Calculated properties

compound & theory & remark & result \\
\hline
Fm-3m Ag(111) on F-43m SiC(110) & r2SCAN+rVV10 & this method failed a lab check: work of separation & ideal work of separation (W$_{sep}$) 1.86 J/m^2 \\
orthorhombic CaSc$_{2}$O$_{4}$ (100) with a monoclinic Ga$_{2}$O$_{3}$ (100) overlayer & r2SCAN+rVV10 & - & ideal work of separation (W$_{sep}$) 1.27 J/m^2; shortest interfacial contact distance 1.95 Å; dipole-induced potential shift at the interface 1.52 eV \\
hexagonal MoSe$_{2}$ (0001) with a rhombohedral CdCl$_{2}$ (0001) overlayer & r2SCAN+rVV10 & - & ideal work of separation (W$_{sep}$) 0.227 J/m^2; shortest interfacial contact distance 3.56 Å; dipole-induced potential shift at the interface -0.0417 eV \\
tetragonal SrO$_{2}$ (001) with an orthorhombic Ca$_{2}$GeO$_{4}$ (100) overlayer & r2SCAN+rVV10 & - & ideal work of separation (W$_{sep}$) 0.704 J/m^2; shortest interfacial contact distance 2.19 Å; dipole-induced potential shift at the interface -0.568 eV \\
hexagonal MoTe$_{2}$ (0001) with a cubic K$_{2}$Pt (111) overlayer & r2SCAN+rVV10 & - & ideal work of separation (W$_{sep}$) 0.292 J/m^2; shortest interfacial contact distance 3.40 Å; dipole-induced potential shift at the interface -1.33 eV \\
V (110) deposited on Sr-terminated SrHfO$_{3}$ (010) (orthorhombic perovskite structure) & r2SCAN+rVV10 & this method failed a lab check: a work of adhesion's change between two substrates & separation work 1.50 J/m^2; work of adhesion (capped at twice the metal surface energy) 1.50 J/m^2; Young contact angle θ$_{Y}$ 119 deg \\
Fm-3m KCl(100) on R-3m CuRhO2(01-12) & r2SCAN+rVV10 & - & ideal work of separation (W$_{sep}$) 0.680 J/m^2; shortest interfacial contact distance 2.53 Å; dipole-induced potential shift at the interface -1.77 eV \\
Pm-3m ScF3(110) on F-43m InP(110) & r2SCAN+rVV10 & - & ideal work of separation (W$_{sep}$) 0.858 J/m^2; shortest interfacial contact distance 2.23 Å; dipole-induced potential shift at the interface 1.83 eV \\
monoclinic YNbO$_{4}$ (010) with a tetragonal CaMoO$_{4}$ (001) overlayer & r2SCAN+rVV10 & - & ideal work of separation (W$_{sep}$) 1.43 J/m^2; shortest interfacial contact distance 2.41 Å; dipole-induced potential shift at the interface -0.214 eV \\
Ir(111) on Ga2O3(010) (β-gallia structure) & r2SCAN+rVV10 & this method failed a lab check: a work of adhesion's change between two substrates & separation work 2.12 J/m^2; work of adhesion (capped at twice the metal surface energy) 2.12 J/m^2; Young contact angle θ$_{Y}$ 106 deg \\
tetragonal Ta$_{2}$B (001) with a cubic TiN (100) overlayer & r2SCAN+rVV10 & - & ideal work of separation (W$_{sep}$) 3.39 J/m^2; shortest interfacial contact distance 2.28 Å; work function of TiN minus that of Ta$_{2}$B -2.25 eV \\
orthorhombic AlGaN$_{2}$ (010) [wurtzite (10-10)] with a monoclinic Nb$_{2}$Se (100) overlayer & r2SCAN+rVV10 & this method failed a lab check: work of separation & ideal work of separation (W$_{sep}$) 1.53 J/m^2 \\
Fm-3m NaBr(100) on Fdd2 Ba3P4(110) & r2SCAN+rVV10 & - & ideal work of separation (W$_{sep}$) 0.359 J/m^2; shortest interfacial contact distance 2.83 Å; dipole-induced potential shift at the interface 0.349 eV \\
hexagonal Hf (0001) with a hexagonal ScB$_{2}$ (0001) overlayer & r2SCAN+rVV10 & - & ideal work of separation (W$_{sep}$) 8.32 J/m^2; shortest interfacial contact distance 2.51 Å; work function of ScB$_{2}$ minus that of Hf 1.01 eV \\
Fm-3m Pt(110) on Pbam PbZrO3(100) & r2SCAN+rVV10 & this method failed a lab check: work of separation & ideal work of separation (W$_{sep}$) 1.32 J/m^2 \\
HfO$_{2}$ (110) [Pca2$_{1}$] with a cubic Ge (110) overlayer & r2SCAN+rVV10 & - & ideal work of separation (W$_{sep}$) 1.15 J/m^2; shortest interfacial contact distance 1.84 Å; dipole-induced potential shift at the interface 1.79 eV \\
cubic MnSe (100) with a cubic LiBr (100) overlayer & r2SCAN+rVV10 & - & ideal work of separation (W$_{sep}$) 0.647 J/m^2; shortest interfacial contact distance 2.70 Å; dipole-induced potential shift at the interface -0.483 eV \\
orthorhombic Sr$_{3}$Sn$_{2}$O$_{7}$ (100) with a cubic NiAl (110) overlayer & r2SCAN+rVV10 & this method failed a lab check: work of separation & ideal work of separation (W$_{sep}$) 1.04 J/m^2 \\
cubic SiGe (110) with a cubic YPt$_{2}$ (110) overlayer & r2SCAN+rVV10 & this method failed a lab check: work of separation & ideal work of separation (W$_{sep}$) 2.91 J/m^2 \\
monoclinic PrCuS2(001) deposited on monoclinic V2O5(001) & r2SCAN+rVV10 & - & ideal work of separation (W$_{sep}$) 0.808 J/m^2; shortest interfacial contact distance 2.39 Å; dipole-induced potential shift at the interface -2.06 eV \\
P63/mmc AuSn(10-10) on Pm-3m BaSnO3(100), fit 3 & r2SCAN+rVV10 & this method failed a lab check: work of separation & ideal work of separation (W$_{sep}$) 1.25 J/m^2 \\
hexagonal MoTe$_{2}$ (0001) with a rhombohedral MgPdF$_{6}$ (0001) overlayer & r2SCAN+rVV10 & - & ideal work of separation (W$_{sep}$) 0.573 J/m^2; shortest interfacial contact distance 2.97 Å; dipole-induced potential shift at the interface 3.28 eV \\
tetragonal MgSiAs$_{2}$ (001) with a cubic LaS (100) overlayer & r2SCAN+rVV10 & this method failed a lab check: work of separation & ideal work of separation (W$_{sep}$) 1.31 J/m^2 \\
Fd-3m TiW(100) [bcc (100)] on Pm-3m TiTc(110), fit 4 & r2SCAN+rVV10 & - & ideal work of separation (W$_{sep}$) 4.48 J/m^2; shortest interfacial contact distance 2.21 Å; work function of TiW minus that of TiTc -0.798 eV \\